Calculated properties

## FeBaS2O8 (P-3), V_O× (4-fold site), 36 atoms per supercell
r2SCAN results
net spin moment of the cell: 12 μB
largest spin moment on one atom: 3.548 μB

## Ag3ScAs2O8 (C2/m), N_O (site 1 of 3), 1 out of 16
MN15 results
net spin moment of the cell: 1 μB
largest spin moment on one atom: 0.581 μB

## AgCoMo6 (Pm-3), Pt_Ag, 1 out of 4
HSE12s results
remark: doubtful
net spin moment of the cell: 12.13 μB

## AlPO4 (Cmcm), Sn substituting for P, 1 in 8
optB88-vdW results
net spin moment of the cell: 1 μB
largest spin moment on one atom: 0.297 μB

## Al2B4PAs5 (Cm), neutral Al vacancy (next to 2 As and 2 P), 36-atom cell
PBEsol results
remark: doubtful
net spin moment of the cell: 0.333 μB
largest spin moment on one atom: 0.048 μB

## Sn2TiO6 (P42/mnm), F_O (site 2 of 2), 1 out of 24
SOGGA11 results
net spin moment of the cell: 0.926 μB
largest spin moment on one atom: 0.230 μB

## half-Heusler PtTiGe, Co_Ti, 1 out of 8
PBEsol results
remark: doubtful: the moment doesn't fit the electron count, so bands are partly filled on this k-mesh
net spin moment of the cell: 3.864 μB
largest spin moment on one atom: 2.136 μB

## CrW4NbN6 (P-6m2), Cr_W× (site 2 of 2), 48 atoms per supercell
HSEsol results
remark: not the ground state
net spin moment of the cell: 14.54 μB
largest spin moment on one atom: 2.798 μB

## Th3P4-type U3Sb4, Zr_U, 1 out of 12
LDA results
remark: doubtful: the moment doesn't fit the electron count, so bands are partly filled on this k-mesh
net spin moment of the cell: 21.5 μB
largest spin moment on one atom: 1.817 μB

## Zn2HgCd3S6 (P3m1), P_S (site 5 of 6), 1 out of 18
DD-r2SCANH results
remark: doubtful
net spin moment of the cell: 0.000 μB
largest spin moment on one atom: 0.000 μB

## PbCaNa2Cl6 (R3), Se_Cl (site 2 of 2), 1 out of 18
r2SCAN results
net spin moment of the cell: 1 μB
largest spin moment on one atom: 0.718 μB

## scheelite-type VYO4, v_O×, 24 atoms per supercell
r2SCAN results
net spin moment of the cell: 2 μB

## Mg3Cd3S4Te2 (P3m1), As substituting for Te (next to 3 Cd and 1 Mg), 1 in 8
r2SCAN results
remark: doubtful: the moment doesn't fit the electron count, so bands are partly filled on this k-mesh
net spin moment of the cell: 0.556 μB
largest spin moment on one atom: 0.171 μB

## LuF3 (Pm-3m), neutral Lu interstitial, 32-atom cell
PBEsol results
net spin moment of the cell: 1 μB

## PtKO6I (P312), F_O, 1 out of 18
PBEsol results
net spin moment of the cell: 1 μB
largest spin moment on one atom: 0.189 μB

## ZrSHBr, V_Br× in a sheet, 48 atoms per supercell
r2SCAN+rVV10 results
net spin moment of the cell: 1 μB
largest spin moment on one atom: 0.080 μB

## IrBaCsH6 (F-43m), Sn_Ir, 1 out of 8
LDA results
remark: doubtful: the moment doesn't fit the electron count, so bands are partly filled on this k-mesh
net spin moment of the cell: 0.718 μB
largest spin moment on one atom: 0.018 μB

## Zn6Se5Te (P31m), V_Zn× (site 2 of 3), 36 atoms per supercell
PBEsol+D3(BJ) results
net spin moment of the cell: 0.004 μB
largest spin moment on one atom: 0.002 μB

## RbLaMo2O8 (P4/nnc), neutral Mo vacancy, 24-atom cell
HLE17 results
net spin moment of the cell: 2 μB
largest spin moment on one atom: 0.457 μB

## WMnO4 (Cmcm), H_i×, 36 atoms per supercell
r2SCAN+rVV10 results
remark: not the ground state
net spin moment of the cell: 29 μB
largest spin moment on one atom: 4.358 μB

## MgVGaO4 (Imma), neutral O vacancy (next to 1 Ga, 1 Mg and 2 V), 28-atom cell
HSE06 results
net spin moment of the cell: 8 μB
largest spin moment on one atom: 1.635 μB

## MgZn3Se3Te (P3m1), Bi substituting for Te, 1 in 4
r2SCAN+D4 results
remark: doubtful: the moment doesn't fit the electron count, so bands are partly filled on this k-mesh
net spin moment of the cell: 0.556 μB
largest spin moment on one atom: 0.138 μB

## CdGeTeO6 (P312), N substituting for O, 1 in 18
SCAN+rVV10 results
net spin moment of the cell: 1 μB
largest spin moment on one atom: 0.632 μB

## TiZrPb2O6 (R3m), In_Pb (site 2 of 2), 1 out of 8
r2SCAN results
net spin moment of the cell: 1 μB
largest spin moment on one atom: 0.245 μB